With DFT (LDA), we obtain for triclinic SiGe3N4O2 (space group P1) a calculated bandgap energy of 3.03 eV.
Calculations on a (11-20)-oriented hexagonal ScY surface (space group P-6m2) (5.2 Å slab) with DFT (LDA) yield a density of electronic states g(E) within roughly 0.2 eV on either side of the Fermi level of 2.166 states/eV per atom.